Calculated properties

C adatom on Ir(111) / DFT (PBEsol) (remark: not checked against measurements) / adsorption energy referenced to the isolated gas-phase atom (negative if bound): -7.794 eV
clean Cu(111), P atom (in Cl2OP; bonded to O and 2 Cl, and to Cu of the surface) of reacted POCl3 (split into Cl2OP (on Cu) and Cl (on Cu)), coverage 1.14 per nm² / r2SCAN on r2SCAN+rVV10 geometries (remark: other products may be lower) / ground-state Bader charge of P: 1.86 e / final-state Bader charge of P, including the core-hole charge: 1.30 e / increase in the adsorbate's Bader electron population with the core hole (an overestimate of the charge transfer): 0.86
surface reaction CH₂CHCCH(ads) + O(ads) → CHCHCCH(ads) + OH(ads) on Ru(10-15) / RPBE//rev-vdW-DF2 / activation energy relative to the separately adsorbed reactants: 1.63 eV
PH₃ on β-Si₃N₄(0001) with surface coverages of 6.0 NH₂/nm² and 6.0 NH/nm², coverage 0.67 per nm², intact / RPBE-D3//r2SCAN+rVV10 (remark: not checked against measurements) / energy of adsorption, negative when adsorption is favorable: -0.24 eV
ZnO:Zr (P6_3mc, N_Zr = 8.8×10²⁰ cm⁻³, substitutional on 2.08% of the Zn sublattice), periodic array of neutral dopants, at the undoped r2SCAN lattice, no spin-orbit coupling / TASK on r2SCAN geometries (remark: not checked against measurements) / v_doped/v_undoped (band velocity at the Fermi surface, supercell folding corrected): 0.99 / unfolded-band spectral weight at k_F: 97 % / Zr-projected weight of the band at E_F: 0.9 % / site-projected band weight at the Fermi surface (replaced atom, before doping): 0.9 %
4H-silicon carbide, tungsten at the silicon position (W_Si), on the quasi-cubic site of Si, net spin 1 μB at charge +1 and 2 μB at charge 0 / DFT (r2SCAN) (remark: such barriers missed their lab check, and real ones can be far lower) / classical electron-capture energy barrier from the crossing of the configuration-coordinate curves, initial charge +1: 0.96 eV / electron capture barrier from Marcus theory (initial charge state +1): 0.77 eV / Marcus barrier height for hole trapping at the defect with charge 0: 0.87 eV
two-atom system of uncharged Zn and Pd in free space, lowest electronic state found, head-on collision, by centre-of-mass energy / scalar-relativistic ωB97M-V (remark: not checked against measurements) / classical turning point at 1000 eV: 0.615 Å / classical turning point at 3000 eV: 0.4452 Å
a free-standing (111) film of 2 cation layers cut from polar orthorhombic (Pca21) Hf0.5Zr0.5O2, polar axis c, Hf and Zr in alternate planes, with 4 H2O taken up on each face and 1 × (H⁺ taken off on the positive face and H⁺ added on the negative face) per 45 Å² cell / r2SCAN+rVV10 (remark: not checked against measurements) / bond length averaged over cation layer 1 counting inward from the face toward which the polarization points: 2.146 Å / bond length averaged over cation layer 2 counting inward from the face toward which the polarization points: 2.139 Å
breaking of the Ge-Si bond in a cluster model of SiGe, Ge(GeH₃)(SiH₃)(OH)-SiH₃, on reaction with F⁻ in the aqueous phase, 3 further explicit waters, etchant at 1 mol/L, direct path with no adduct / LC-ωPBE-D3(BJ)/SMD//B3LYP-D4 (remark: this method missed its lab check) / Gibbs free energy of association of the separated reactants into the reactant complex at 25 °C: 28.8 kJ/mol / Gibbs free energy of the intermediate (bond cleaved, new group on the central atom) relative to the separated reactants at 25 °C: 155.5 kJ/mol / G(TS2) − G(separated reactants) for H transfer at 25 °C: 154.9 kJ/mol / free energy of the product complex with respect to the isolated reactants at 25 °C: 45.7 kJ/mol
the 180° domain wall on (31-40) in wurtzite GaN, an IDB* with a kink every 3½ cells, whose step moves those kinks, at +2% biaxial strain across the polar axis / DFT (r2SCAN) (remark: not checked against measurements) / domain wall energy: 317.6 mJ/m² / domain-wall migration barrier per unit area: 132.2 mJ/m² / domain-to-domain polarization change, ΔP: 252.7 μC/cm²
gaseous VOF, name: fluorooxovanadium / ωB97M-V without VV10//ωB97X-D3(BJ) / net dipole moment: 2.81 D
gaseous CFBr, name: bromofluoromethylene / r2SCAN-D4//ωB97X-D3(BJ) / adiabatic ionisation energy: 9.59 eV
amorphous In2O3, O atom (bonded to 4 In at 2.11 to 2.37 Å) (the lower in coupling of 2 such), defect-free, quenched sample 1 / LAK on r2SCAN geometries (remark: such values missed their lab check; a learned potential made the glass) / ¹⁷O quadrupolar coupling constant C_Q: -2.82 MHz
Si–O bond scission in aqueous SiF₃-OSi(OH)₂F, a molecular model of SiO₂, by H2O with the aid of H₃PO₄, 3 further explicit waters, etchant at 1 mol/L, associative path / ωB97M-V/SMD//B3LYP-D4 (remark: this method missed its lab check; the change with temperature is unreliable; rough, as its top isn't a saddle) / maximum Gibbs energy rise from the reactants or any minimum to a later transition state at 80 °C: 50.8 kJ/mol / common logarithm of the transition-state theory (TST) rate per bond per second in 1 molar etchant at 80 °C: 5.4 / maximum Gibbs energy rise from the reactants or any minimum to a later transition state at 160 °C: 68.5 kJ/mol / common logarithm of the transition-state theory (TST) rate per bond per second in 1 molar etchant at 160 °C: 4.7
gas-phase dissociative electron attachment e⁻ + In(OiPr) → In⁻ + OiPr / PBE0-D3(BJ)//ωB97X-D3(BJ) (remark: not checked against measurements; an atom's spin-orbit lowering may be too small) / thermochemical threshold E_th(0 K): 2.95 eV
Hf(0001) substrate with a pseudomorphic Pt coating / r2SCAN+rVV10 / in-plane biaxial strain relative to the film's own bulk fcc (111) (positive = tensile): 14.8 %